Calculated properties

[r2SCAN+rVV10] Ti(NMe2)4 adsorbed on bare Cu2O(111), coverage 0.81 per nm², intact (remark: partly dissociated, with a bond stretched by over 18%): total Bader charge summed over the adsorbate atoms, net of nuclear charge = 0.17 e, adsorption-induced vacuum level shift = -1.15 eV